Calculations on an O atom (bonded to 2 In, 1 Ga and 1 Zn; 3.48 Å from the defect) at an O vacancy (charge 0; the missing O was bonded to 1 In and 2 Ga; nearest metals Ga at 1.4 Å, Ga at 1.5 Å, In at 2.3 Å, In at 3.3 Å and In at 3.7 Å) in InGaZnO4 quenched into the amorphous state at 270 K ps⁻¹ with DFT (r2SCAN) (remark: not checked against measurements; a learned potential made the glass; includes a lasting rearrangement of the glass; with the core hole its sign may differ) yield an initial-state O 1s core-level binding energy shift relative to the O average in the defect-free film of 0.53 eV and an O 1s BE shift (initial state only, same atom, defective minus pristine) of 0.14 eV.